compound	symmetry	system	theory	remark	result
wurtzite GaN	P6$_{3}$mc	complex formed by a manganese dopant on a gallium site and a fluorine dopant on a nitrogen site, charge +1, spin 5/2, about Cs symmetry, nucleus: Ga with 4 N at 1.90 to 1.97 Å, 3.2 Å from the atom with the most spin, mean of 2 alike	HSE06 hybrid DFT	-	local spin population from Voronoi analysis 0.011 electrons; PAW-sphere s spin population of the atom 0.003 electrons; p-orbital spin population in the atom's PAW sphere 0.004 electrons; d-projected spin magnetization within the atom's PAW sphere 0.003 electrons
β-Si$_{3}$N$_{4}$	P6$_{3}$/m	complex formed by a phosphorus dopant on a silicon site and a magnesium dopant on a silicon site, charge 0, spin 1/2, about C1 symmetry, nucleus: Si with 4 N at 1.73 to 1.74 Å, 3.31 Å from the atom with the most spin	DD-PBE0 on HSE06 geometries	-	local spin population from Voronoi analysis -0.001 electrons
rutile TiO2	P42/mnm	Mg on Ti's site next to Mg on Ti's site, charge -1, spin 1/2, about C1 symmetry, nucleus: O with 3 Ti at 1.90 to 2.01 Å, 2.53 Å from the atom with the most spin	r2SCAN on HSE06 geometries	this charge is never the stable one	local spin population from Voronoi analysis 0.016 electrons
m-HfO$_{2}$	-	complex formed by a hydrogen interstitial defect and a tantalum dopant on a hafnium site, charge -1, spin 1/2, about C1 symmetry, nucleus: Hf with 7 O at 2.06 to 2.23 Å, 3.95 Å from the atom with the most spin	DD-PBE0 on HSE06 geometries	-	local spin population from Voronoi analysis 0.004 electrons
tetragonal rutile SnO$_{2}$	-	complex formed by a hydrogen interstitial defect and a zinc dopant on a tin site, charge 0, spin 1/2, about C1 symmetry, nucleus: Sn with 6 O at 2.05 to 2.08 Å, 4.8 Å from the atom with the most spin	r2SCAN on HSE06 geometries	-	local spin population from Voronoi analysis 0.000 electrons
diamond cubic Si	Fd-3m	Au on Si's site next to Se on Si's site, charge 0, spin 1/2, about Cs symmetry, nucleus: Au with 3 Si at 2.35 to 2.37 Å and 1 Se at 2.76 Å, part of the defect and with the most spin	DD-PBE0 on HSE06 geometries	sensitive to the k-mesh	local spin population from Voronoi analysis 0.189 electrons
4H-SiC	-	complex formed by a carbon interstitial and a carbon-on-silicon antisite, 4H polytype, charge +1, spin 1/2, on the quasi-cubic site of Si, about Cs symmetry, nucleus: Si with 4 C at 1.86 to 1.89 Å, 2.6 Å from the atom with the most spin, mean of 2 alike	r2SCAN on HSE06 geometries	-	local spin population from Voronoi analysis 0.026 electrons
α-Al2O3	R-3c	La on Al's site next to Zr on Al's site, charge -1, spin 1, about C1 symmetry, nucleus: La with 8 O at 2.16 to 3.06 Å, part of the defect, 2.79 Å from the atom with the most spin	r2SCAN on HSE06 geometries	-	local spin population from Voronoi analysis 0.324 electrons
zinc blende GaP	F-43m	tungsten dopant on a gallium site, charge +1, spin 1, about Td symmetry, nucleus: P with 4 Ga at 2.35 to 2.37 Å, 5.94 Å from the atom with the most spin, mean of 12 alike	r2SCAN on HSE06 geometries	-	local spin population from Voronoi analysis 0.005 electrons
zinc-blende SiGe	F-43m	Co on Si's site, an ordered alloy, charge 0, spin 1/2, about C3v symmetry, nucleus: Si with 4 Ge at 2.40 to 2.41 Å, 3.89 Å from the atom with the most spin, mean of 6 alike	HSE06 hybrid DFT	may be spin-contaminated	local spin population from Voronoi analysis -0.026 electrons; p-orbital spin population in the atom's PAW sphere -0.011 electrons; d-projected spin magnetization within the atom's PAW sphere -0.002 electrons
C	Fd-3m	complex formed by a substitutional oxygen atom and a substitutional boron atom, charge 0, spin 1/2, about Cs symmetry, nucleus: C with 4 C at 1.48 to 1.54 Å, 1.48 Å from the atom with the most spin, mean of 2 alike	r2SCAN on HSE06 geometries	-	local spin population from Voronoi analysis -0.008 electrons
m-ZrO$_{2}$	-	complex formed by a lanthanum dopant on a zirconium site and a fluorine dopant on an oxygen site, charge +1, spin 1/2, on the O site with 3 Zr at a mean 2.09 Å, about C1 symmetry, nucleus: F with 2 Zr at 2.10 to 2.25 Å and 1 La at 2.32 Å, part of the defect, 3.11 Å from the atom with the most spin	PBEsol on HSE06 geometries	a lower, rearranged state exists	local spin population from Voronoi analysis 0.000 electrons
ordered Hf$_{0.5}$Zr$_{0.5}$O$_{2}$	Pc	complex formed by a tantalum dopant on a hafnium site and an aluminum dopant on a hafnium site, polar orthorhombic phase, Hf and Zr in alternate (001) planes, charge +1, spin 1/2, about C1 symmetry, nucleus: Ta with 7 O at 1.92 to 2.28 Å, part of the defect, 4.18 Å from the atom with the most spin	HSE06 hybrid DFT	-	local spin population from Voronoi analysis 0.000 electrons
hafnon (HfSiO$_{4}$)	-	complex formed by a nitrogen dopant on an oxygen site and an aluminum dopant on a silicon site, charge +1, spin 1/2, about C1 symmetry, nucleus: Hf with 7 O at 2.01 to 2.43 Å and 1 N at 2.15 Å, 2.15 Å from the atom with the most spin	DD-PBE0 on HSE06 geometries	this charge is never the stable one	local spin population from Voronoi analysis -0.007 electrons
cubic Y2O3	Ia-3	N on O's site next to interstitial H, charge -1, spin 1/2, about C1 symmetry, nucleus: Y with 6 O at 2.24 to 2.39 Å, 3.75 Å from the atom with the most spin	HSE06 hybrid DFT	this charge is never the stable one	local spin population from Voronoi analysis 0.146 electrons; PAW-sphere s spin population of the atom 0.006 electrons; p-orbital spin population in the atom's PAW sphere 0.022 electrons; d-projected spin magnetization within the atom's PAW sphere 0.069 electrons; N$_{f}$↑ − N$_{f}$↓ in the atom's PAW sphere 0.004 electrons
zinc-blende GaAs	F-43m	Sn on Ga's site next to a vacancy of Ga, charge -1, spin 1/2, about C1 symmetry, nucleus: As with 3 Ga at 2.45 to 2.46 Å, with the most spin	PBEsol on HSE06 geometries	probably depends on the cell's size; sensitive to the k-mesh	local spin population from Voronoi analysis 0.286 electrons
α-quartz SiO$_{2}$	-	complex formed by a magnesium dopant on a silicon site and a hafnium dopant on a silicon site, charge -1, spin 1/2, about C1 symmetry, nucleus: Si with 4 O at 1.58 to 1.64 Å, 3.32 Å from the atom with the most spin	r2SCAN on HSE06 geometries	HSE06, which gave the structure, may spread the hole too far	local spin population from Voronoi analysis 0.002 electrons
BN	F-43m	Co on B's site, charge +1, spin 1/2, about Cs symmetry, nucleus: Co with 4 N at 1.74 to 1.75 Å, part of the defect and with the most spin	PBEsol on HSE06 geometries	-	local spin population from Voronoi analysis 0.641 electrons
ZrSiO$_{4}$	I4$_{1}$/amd	yttrium dopant on a zirconium site, charge +1, spin 1, about C1 symmetry, nucleus: Si with 4 O at 1.60 to 1.66 Å, 3.54 Å from the atom with the most spin	PBEsol on HSE06 geometries	-	local spin population from Voronoi analysis -0.005 electrons
wurtzite AlN	-	platinum dopant on an aluminum site, charge -2, spin 1/2, about C1 symmetry, nucleus: Pt with 3 N at 2.06 to 2.18 Å, part of the defect and with the most spin	r2SCAN on HSE06 geometries	-	local spin population from Voronoi analysis 0.589 electrons
A-type La$_{2}$O$_{3}$	-	complex formed by an yttrium dopant on a lanthanum site and a strontium dopant on a lanthanum site, charge 0, spin 1/2, about C1 symmetry, nucleus: La with 7 O at 2.36 to 2.73 Å, 2.66 Å from the atom with the most spin	DD-PBE0 on HSE06 geometries	a lower, rearranged state exists	local spin population from Voronoi analysis -0.007 electrons